First-principles data

r2SCAN + T-matrix and Boltzmann transport predicts that Sn on the Si site in β-Si₃N₄ (P6₃/m, #176) (charge state -2, off-site Sn (interstitial–vacancy-like), free-carrier scattering neglected, defect concentration 1×10²⁰ cm⁻³, directionally averaged) (remark: this method missed its lab check on dopants that give free carriers; the defect's scattering is probably a little low; this method makes the pure crystal's conductivity far too high) has an added lattice thermal resistivity Δ(1/κL) at 300 K of 11 m K/kW.